Simulation summary

compound; space group; system; method; result
tetragonal AgCuPS4; I-4; -; HISS; DOS within ~0.4 eV of EF 0.471 states/eV per atom
sodium phosphide NaP; -; (001) surface slab, t ≈ 10 Å, outermost Na atoms replaced with Li; TASK; E_vac − E_CBM 1.14 eV
orthorhombic Sc-Ir-Co compound Sc3Ir2Co (010) surface; Cmmm; d_slab = 13.4 Å; r²SCAN+rVV10; work function φ 4.25 eV
Pt7AlGe2; I4/mmm; (100) surface, 4.0 Å film; hybrid DFT (HSE06); work function φ 5.00 eV